DFT results

r²SCAN run on ZrMoRu (space group I4mm, tetragonal), in the ZrTaRu lattice finished: resistivity–mean free path product in the basal plane = 9.143 10⁻¹⁶ Ω m², ρλ figure of merit for c-axis transport = 12.41 10⁻¹⁶ Ω m²